{"formula": "tetragonal Cs2PtCl4F", "sg": "P4/mmm", "xc": "r2SCAN+rVV10", "net magnetic moment [μB/atom]": 0.00}
{"formula": "rhombohedral Sr3Au4", "sg": "R-3", "xc": "DFT-PBEsol", "net magnetic moment [μB/atom]": 0.00}
{"formula": "rhombohedral LiTlTeO3", "sg": "R3m", "xc": "DFT-r2SCAN", "net magnetic moment [μB/atom]": 0.00}
{"formula": "orthorhombic MgAgZn", "sg": "Imma", "xc": "DFT-PBEsol", "net magnetic moment [μB/atom]": 0.00}
{"formula": "tetragonal SrPd2Ga2", "sg": "I4/mmm", "xc": "DFT-r2SCAN", "net magnetic moment [μB/atom]": 0.00}
{"formula": "Hf2Tc3Ir", "sg": "P63/mmc", "xc": "DFT-r2SCAN", "net magnetic moment [μB/atom]": 0.00}
{"formula": "Sr2PtGaGe2", "sg": "Imm2", "xc": "r2SCAN+rVV10", "net magnetic moment [μB/atom]": 0.00}
{"formula": "trigonal Ta3W2Ir", "sg": "P-3m1", "xc": "DFT-r2SCAN", "net magnetic moment [μB/atom]": 0.00}
{"formula": "tetragonal MoAs (molybdenum monoarsenide)", "sg": "I41md", "xc": "r2SCAN+rVV10", "net magnetic moment [μB/atom]": 0.00}
{"formula": "monoclinic Li2AuPS4", "sg": "C2", "xc": "DFT-r2SCAN", "net magnetic moment [μB/atom]": 0.00}
{"formula": "rhombohedral CuPdTe3", "sg": "R3m", "xc": "optB86b-vdW", "net magnetic moment [μB/atom]": 0.00}
{"formula": "orthorhombic InOI (indium oxyiodide)", "sg": "Cmcm", "xc": "vdW-DF3-opt2", "net magnetic moment [μB/atom]": 0.00}
{"formula": "PdSi3P4", "sg": "P-43m", "xc": "r2SCAN+rVV10", "net magnetic moment [μB/atom]": 0.00}
{"formula": "cubic LiV3Os4", "sg": "Im-3m", "xc": "DFT-r2SCAN", "net magnetic moment [μB/atom]": 0.00}
{"formula": "orthorhombic BPS4 (boron thiophosphate)", "sg": "I222", "xc": "r2SCAN+D4", "net magnetic moment [μB/atom]": 0.00}
{"formula": "monoclinic Zn3SiO5", "sg": "C2", "xc": "DFT-r2SCAN", "net magnetic moment [μB/atom]": 0.00}
{"formula": "orthorhombic CsAs", "sg": "P212121", "xc": "r2SCAN+rVV10", "net magnetic moment [μB/atom]": 0.00}
{"formula": "tetragonal Sr2AuH2I", "sg": "P4mm", "xc": "DFT-r2SCAN", "net magnetic moment [μB/atom]": 0.00}
{"formula": "rhombohedral Na4Sb(PO4)3", "sg": "R32", "xc": "r2SCAN+rVV10", "net magnetic moment [μB/atom]": 0.00}
{"formula": "orthorhombic TlPSe2S", "sg": "Cmmm", "xc": "r2SCAN+rVV10", "net magnetic moment [μB/atom]": 0.00}
{"formula": "orthorhombic AgTaS3", "sg": "Cmcm", "xc": "DFT-HSE06", "net magnetic moment [μB/atom]": 0.00}
{"formula": "tetragonal CuAlSn2P4", "sg": "I-42m", "xc": "DFT-HSE06", "net magnetic moment [μB/atom]": 0.00}
{"formula": "tetragonal CuPN2", "sg": "I-42d", "xc": "DFT-r2SCAN", "net magnetic moment [μB/atom]": 0.00}
{"formula": "PtAu3Si", "sg": "Cm", "xc": "DFT-r2SCAN", "net magnetic moment [μB/atom]": 0.00}